Simulation summary

- YScPd [Pnma]: r2SCAN+rVV10 DOS near E_F (about ±0.4 eV) 1.026 states/eV per atom
- La5Pd2Ga [Fmmm]: rev-vdW-DF2 (remark: doubtful: the average over energy may be far from the value at the Fermi level itself, and can even change the other way) DOS near E_F (about ±0.4 eV) 1.157 states/eV per atom
- Ba7Bi3O2 [I4/mmm], Sb dopant on a Bi site (SbBi) (9-fold site), site fraction 1/6: PBEsol DOS near E_F (about ±0.4 eV) 0.449 states/eV per atom
- ordered W0.5Mo0.5Ge0.5Si1.5 [P4mm], neutral Ge-on-Mo antisite (GeMo), supercell size: 24 atoms: SCAN DOS near E_F (about ±0.4 eV) 0.287 states/eV per atom
- Hf3Te [P1], neutral Hf vacancy defect (VHf) (next to 10 Hf and 3 Te), supercell size: 32 atoms: r2SCAN DOS near E_F (about ±0.4 eV) 0.663 states/eV per atom
- TaMoS2Se2 [P3m1]: optB88-vdW DOS near E_F (about ±0.4 eV) 0.363 states/eV per atom
- ordered Hf0.25Zr0.75Sb0.5P0.5 [Cm]: r2SCAN DOS near E_F (about ±0.4 eV) 0.292 states/eV per atom
- ordered Nb2W0.5Mo2.5 [P4/mmm]: r2SCAN DOS near E_F (about ±0.4 eV) 0.579 states/eV per atom
- Zr3Ni4Si4 [Immm], neutral native Si interstitial (Si_i), supercell size: 33 atoms: LDA DOS near E_F (about ±0.4 eV) 0.446 states/eV per atom
- Sc3AlO [Pm-3m], neutral Al-on-Sc antisite, 40-atom cell: vdW-DF2 DOS near E_F (about ±0.4 eV) 0.684 states/eV per atom
- La4MgIn3 [R-3m]: vdW-DF-C09 DOS near E_F (about ±0.4 eV) 0.867 states/eV per atom
- tantalum carbosulfide (Ta2CS2), neutral S vacancy defect (VS) in a sheet, supercell size: 35 atoms: r2SCAN DOS near E_F (about ±0.4 eV) 0.246 states/eV per atom
- Ag3Cu4 [R3], Li dopant on a Cu site (LiCu) (site 1 of 2), doped with 6.25% lithium: HSE06 DOS near E_F (about ±0.4 eV) 0.234 states/eV per atom
- Ta3W13 [Amm2]: PBEsol DOS near E_F (about ±0.4 eV) 0.398 states/eV per atom
- La2Rh3Al [R-3m], neutral Rh-on-La antisite, 24-atom cell: LAK DOS near E_F (about ±0.4 eV) 0.457 states/eV per atom
- ordered Ga3.5Al3.5O6F [P-1], middle dopant pair: HSE06 DOS near E_F (about ±0.4 eV) 0.083 states/eV per atom